HSE06 predicts that As on N's site in wurtzite GaN (space group P63mc) (net spin 1 μB at charge +1 and 0 μB at charge 0) (remark: such values missed their lab check) has a lattice relaxation energy in charge state +1, starting from the relaxed structure of charge state 0 of 0.40 eV, a S (q = +1, from the q = 0 geometry) of 9.0, a 1D effective phonon energy ħΩ, charge +1, +1/0 CCD of 34 meV, a lattice relaxation energy in charge state 0, starting from the relaxed structure of charge state +1 of 0.48 eV, a S (q = 0, from the q = +1 geometry) of 10 and a 1D effective phonon energy ħΩ, charge 0, +1/0 CCD of 39 meV.

HISS predicts that O-site Te (Te(O)) in m-HfO₂ (on O bonded to 3 Hf at 2.08 Å on average, magnetization 1 μB per cell at charge +3 and 0 μB per cell at charge +2, not the lowest-energy form at charge +3) (remark: it has rearranged away from the named sites; one charge is never the lowest (negative U); such values missed their lab check) has a lattice relaxation energy in charge state +3, starting from the relaxed structure of charge state +2 of 1.04 eV, a S (q = +3, from the q = +2 geometry) of 26, a 1D effective phonon energy ħΩ, charge +3, +3/+2 CCD of 33 meV, a lattice relaxation energy in charge state +2, starting from the relaxed structure of charge state +3 of 1.10 eV, a S (q = +2, from the q = +3 geometry) of 28 and a 1D effective phonon energy ħΩ, charge +2, +3/+2 CCD of 33 meV.

DD-r²SCAN predicts that O-site C (C(O)) in α-quartz SiO₂ (space group P3₂21) (N↑ − N↓ equivalent to 1 μB at q = -1 and 0 μB at q = -2) (remark: such values missed their lab check) has a lattice relaxation energy in charge state -1, starting from the relaxed structure of charge state -2 of 1.97 eV and a lattice relaxation energy in charge state -2, starting from the relaxed structure of charge state -1 of 2.36 eV.

HISS predicts that an interstitial Fe atom (Feᵢ) in Si (N↑ − N↓ equivalent to 3 μB at q = +1 and 2 μB at q = 0) (remark: this level is far from its measurements; such values missed their lab check) has a lattice relaxation energy in charge state +1, starting from the relaxed structure of charge state 0 of 0.12 eV, a S (q = +1, from the q = 0 geometry) of 4.2, a 1D effective phonon energy ħΩ, charge +1, +1/0 CCD of 29 meV, a lattice relaxation energy in charge state 0, starting from the relaxed structure of charge state +1 of 0.12 eV, a S (q = 0, from the q = +1 geometry) of 4.0 and a 1D effective phonon energy ħΩ, charge 0, +1/0 CCD of 29 meV.

DD-r²SCAN gives B on C's site in 4H-SiC (space group P63mc) (on the quasi-cubic site of C, net spin 1 μB at charge 0 and 0 μB at charge -1) (remark: such values missed their lab check) a lattice relaxation energy in charge state 0, starting from the relaxed structure of charge state -1 of 0.35 eV, a S (q = 0, from the q = -1 geometry) of 5.0, a 1D effective phonon energy ħΩ, charge 0, 0/-1 CCD of 60 meV, a lattice relaxation energy in charge state -1, starting from the relaxed structure of charge state 0 of 0.44 eV, a S (q = -1, from the q = 0 geometry) of 5.8 and a 1D effective phonon energy ħΩ, charge -1, 0/-1 CCD of 69 meV.

r²SCAN gives an interstitial Ir atom (Irᵢ) in α-Al₂O₃ (space group R3̄c) (N↑ − N↓ equivalent to 0 μB at q = -1 and 1 μB at q = -2) (remark: the same atoms are lower as another defect; such values missed their lab check) a lattice relaxation energy in charge state -1, starting from the relaxed structure of charge state -2 of 2.65 eV.

HISS predicts that a native Si interstitial (Siᵢ) in β-Si₃N₄ (space group P6₃/m) (N↑ − N↓ equivalent to 1 μB at q = +1 and 0 μB at q = 0) (remark: the spin is unsure; such values missed their lab check) has a lattice relaxation energy in charge state +1, starting from the relaxed structure of charge state 0 of 1.23 eV, a S (q = +1, from the q = 0 geometry) of 31, a 1D effective phonon energy ħΩ, charge +1, +1/0 CCD of 35 meV, a lattice relaxation energy in charge state 0, starting from the relaxed structure of charge state +1 of 0.79 eV, a S (q = 0, from the q = +1 geometry) of 16 and a 1D effective phonon energy ħΩ, charge 0, +1/0 CCD of 41 meV.

r²SCAN predicts that Cu on Hf's site in HfZrO4 (space group Pc) (net spin 3 μB at charge +2 and 4 μB at charge +1, in a metastable form at charge +1) (remark: the same atoms are lower as another defect; one charge is never the lowest (negative U); a lower electronic state was found; one charge would lose its carrier to a band; from an extrapolated curve; such values missed their lab check) has a lattice relaxation energy in charge state +2, starting from the relaxed structure of charge state +1 of 0.55 eV.

HISS gives S on O's site in InGaZnO4 (space group P2/m) (with its cations ordered, on the O site with 2 Ga + 2 Zn neighbours at a mean 2.03 Å, net spin 0 μB at charge +2 and 1 μB at charge +1, in a metastable form at charge +2) (remark: one charge is never the lowest (negative U); a lower electronic state was found; from an extrapolated curve; such values missed their lab check) a lattice relaxation energy in charge state +1, starting from the relaxed structure of charge state +2 of 3.57 eV.

DD-r²SCAN predicts that O-site N (N(O)) in zinc oxide ZnO (N↑ − N↓ equivalent to 2 μB at q = +1 and 1 μB at q = 0) (remark: one charge is never the lowest (negative U); such values missed their lab check) has a lattice relaxation energy in charge state +1, starting from the relaxed structure of charge state 0 of 0.68 eV, a S (q = +1, from the q = 0 geometry) of 27, a 1D effective phonon energy ħΩ, charge +1, +1/0 CCD of 20 meV, a lattice relaxation energy in charge state 0, starting from the relaxed structure of charge state +1 of 1.02 eV, a S (q = 0, from the q = +1 geometry) of 31 and a 1D effective phonon energy ħΩ, charge 0, +1/0 CCD of 29 meV.

DD-r²SCAN predicts that a vacant O site (Va(O)) in baddeleyite (ZrO₂) (O sublattice position coordinated by 4 Zr atoms, mean separation 2.21 Å, total spin magnetization 0 μB (charge state 0), 1 μB (charge state -1)) (remark: such values missed their lab check) has a lattice relaxation energy in charge state 0, starting from the relaxed structure of charge state -1 of 0.75 eV, a S (q = 0, from the q = -1 geometry) of 16, a 1D effective phonon energy ħΩ, charge 0, 0/-1 CCD of 38 meV and a 1D effective phonon energy ħΩ, charge -1, 0/-1 CCD of 37 meV.

r²SCAN gives Ni on Al's site in wurtzite AlN (space group P63mc) (net spin 2 μB at charge -1 and 1 μB at charge -2) (remark: such values missed their lab check) a lattice relaxation energy in charge state -1, starting from the relaxed structure of charge state -2 of 0.88 eV, a S (q = -1, from the q = -2 geometry) of 21, a 1D effective phonon energy ħΩ, charge -1, -1/-2 CCD of 35 meV, a lattice relaxation energy in charge state -2, starting from the relaxed structure of charge state -1 of 0.60 eV, a S (q = -2, from the q = -1 geometry) of 16 and a 1D effective phonon energy ħΩ, charge -2, -1/-2 CCD of 28 meV.